compound, space group, case, functional, result
Mo₅Ge₃ (molybdenum germanide), I4/mcm, -, LDA, density of states within about 0.4 eV of the Fermi level 0.658 states/eV per atom
In₆PAs₃Sb₂, P3m1, -2.4% (0001) biaxial strain, PBE, "density of states within about 0.4 eV of the Fermi level 0.451 states/eV per atom; mean in-plane stress, positive in tension -1.951 GPa"